{"compound": "bare TiN(100)", "system": "surface Ti atom (bonded to H and 5 N; 0.1 Å above the adsorbate-free surface's top heavy atom) beside the adsorbed product of the step SiH4 → SiH3* + H*, coverage 0.86 per nm²", "method": "r2SCAN ΔSCF on r2SCAN+rVV10 geometries", "remark": "its lab check passed, but had no case like this; the program warned about the relaxation's electronic state; the product may have lower forms", "Ti 2p3/2 BE shift from the substrate signal [eV]": 0.28, "initial-state Ti 2p3/2 chemical shift referenced to the substrate signal [eV]": 0.19, "relaxation contribution to the Ti 2p3/2 chemical shift with respect to the substrate peak [eV]": 0.09}